Computed values

Q: What does r2SCAN+D4 give for a neutral Ga-on-As antisite defect (site 5 of 6) in InGaAl4As6 in Pm (24-atom cell) (remark: doubtful)?
A: The net spin moment of the cell is 0.222 μB and the largest spin moment on one atom is 0.034 μB.

Task: estimate the MS-B86bl result for W2RuIr in C2/m (remark: doubtful: it includes the strain energy of another functional's geometry).
Answer: formation energy -0.13 eV/atom

Task: estimate the HSE06 result for a Nb2V2CN3(11-20) slab in P3m1 (5.8 Å film) (remark: doubtful: it includes the strain energy of another functional's geometry).
Answer: surface energy 2.42 J/m2

Task: estimate the PBEsol result for a Sn2Ge3Se2Te3(11-20) slab in R3m (6.3 Å film).
Answer: surface energy 0.41 J/m2

Task: estimate the mBEEF result for a Rb4Au2O(010) slab in C2/m (10.8 Å film).
Answer: theoretical smallest direct gap 1.028 eV

Q: What does HISS give for a Co4Ni5(001) slab in I4/mmm (6.9 Å film) (remark: doubtful: the run may have ended in a false, metastable or unconverged electronic or spin state)?
A: The work function is 3.96 eV.

Q: What does SevenNet-0 (machine-learned potential) give for NbVS4 in C2/m (remark: doubtful: it includes the strain energy of another functional's geometry)?
A: The energy of mixing from NbS2 and VS2 in the P63/mmc structure is 14.59 meV/atom.

Task: estimate the PBEsol result for a neutral Ta vacancy in TaNb4TiC3 in Cm (36-atom cell).
Answer: density of states within about 0.4 eV of the Fermi level 0.533 states/eV per atom

Task: estimate the MACE-MPA-0 (machine-learned potential) result for a substitutional Ag impurity at the Pt site (next to 2 Al, 4 Pt, 4 Sc and 1 Si) in Sc2Pt4AlSi in Amm2 (1 in 24).
Answer: substitution energy 1.66 eV

Q: What does HSE06 give for Zr2InAl in Pmmm (remark: doubtful: it includes the strain energy of another functional's geometry)?
A: The formation energy is -0.44 eV/atom.

Q: What does HSE06 give for a MnRhSb(110) slab in F-43m (4.2 Å film)?
A: The magnetic moment is 1.44 μB/atom.

Task: estimate the r²SCAN result for a Pt3Cu4(001) slab in I4/mmm (12.1 Å film).
Answer: mean distance to the nearest neighbour 2.538 Å, distance between the film's outermost nuclei 10.06 Å and shortest distance between two atoms 2.487 Å